DFT results

[GGA-PBEsol] NiPt3Si4 in Pmc21, No. 26, (001)-plane biaxial strain: +1.5%: density of states within about 0.4 eV of the Fermi level = 0.301 states/eV per atom
[GGA-PBE] BST50 (BaSrTi2O6) in P4/mmm, No. 123, under uniaxial strain of +1% in the [110] direction: energy relative to the unstrained cell = 0.818 meV/atom, uniaxial stress, positive in tension = 2.251 GPa
[GGA-PBE] SiNb2N3 in P-3m1, No. 164: density = 7.230 g/cm³, mean distance to the nearest neighbour = 2.061 Å, lattice constant a = 2.859 Å, lattice constant c = 8.305 Å, mean distance from the Si site to its 6 nearest neighbours = 1.942 Å
[GGA-PBEsol] Ga3Au3S2Se4, nanosheet (remark: doubtful): work function = 4.90 eV
[GGA-PBEsol] SnZrPb2O6 in I4/m, No. 87: hole mass (harmonic mean over directions) = 0.833 m_e
[GGA-PBEsol] TaTi3Si3Ge in Pm, +3.6% shear strain between [100] and [010]: calculated band gap = 0.00 eV
[GGA-PBE] Nb2HfPb3O9 in Cmmm, No. 65: formation energy = -2.15 eV/atom
[GGA-PBE] Ga3YO6 in R3, No. 146, (0001)-plane biaxial strain: -1%: calculated smallest direct gap = 2.995 eV